Calculated properties

We ran one-shot HSE06 on r2SCAN+rVV10 orbitals and geometries on a free-standing (001) slab of polar orthorhombic (Pca21) ZrO2 with 12 cation layers (polarization along the c axis, (1×2) surface cell, 1 O²⁻ added to the positive side and 1 removed from the negative side per 53 Å²) (remark: not checked against measurements) and found that its specific surface energy (mean of both faces) is 1.76 J/m^2, its excess energy over the monoclinic bulk crystal (space group P21/c) is 307.3 meV per cation and its bulk energy of the parent phase with respect to monoclinic P21/c bulk is 62.4 meV per cation.
We ran LDA on r2SCAN+rVV10 geometries on a free-standing (100) slab of tetragonal (P42/nmc) Hf0.5Zr0.5O2 with 8 cation layers (Miller indices referred to a 3.6 × 3.6 × 5.2 Å cell, alternating Hf and Zr planes, 1 O each replaced by 2 F per surface per 37 Å² cell) (remark: not checked against measurements; it may have no barrier to the lower form; only metastable) and found that its specific surface energy (mean of both faces, relative to the crystal and free HF and H2O at 0 K) is 0.41 J/m^2, its relative energy (references: monoclinic P21/c bulk, free HF and free H2O, 0 K) is 203.7 meV per cation and its absolute value of the vacuum-level discontinuity across the film is 0.00 eV.